DFT results

HSE06 gives Rb substituting for K in KNbO3 in Amm2 (1 in 6) (remark: doubtful: it includes the strain energy of another functional's geometry) a ΔE_sub of 0.5 eV.
HSE06 predicts that Ga incorporated on the Al sublattice in H₆AlO₄I in C2/c, no. 15 (substitution level 1/4) (remark: doubtful: it includes the strain energy of another functional's geometry) has a ΔE_sub of 3.2 eV.
r2SCAN+D3(BJ) gives P substituting for Se (site 7 of 8) in HfZr2TiSe8 in P3m1 (1 in 32) a ΔE_sub of 2.1 eV.
PBEsol predicts that In incorporated on the Cd sublattice (site 1 of 3) in ordered Cd₀.₇₅Zn₀.₂₅Se₀.₅Te₀.₅ in Pmm2, no. 25 (substitution level 1/12) has a ΔE_sub of 0.8 eV.
r2SCAN predicts that Cd incorporated on the Al sublattice in LaYPd₄Al₂ in P6̄m2, no. 187 (substitution level 1/8) has a ΔE_sub of 0.9 eV.
PET-OMat-S (machine-learned potential) gives N incorporated on the S sublattice (site 3 of 4) in ordered TiSnS₂.₅Se₁.₅ in Cm, no. 8 (substitution level 1/10) a ΔE_sub of 1.9 eV.
PBEsol predicts that Cl incorporated on the Br sublattice (site 2 of 2) in Cs₂TaSBr₅ in I4mm, no. 107 (substitution level 1/20) has a ΔE_sub of -0.4 eV.
r2SCAN gives Al substituting for Co (next to 8 Co, 2 Nb and 2 W) in TiNbWCo9 in Amm2 (1 in 18) a ΔE_sub of -0.6 eV.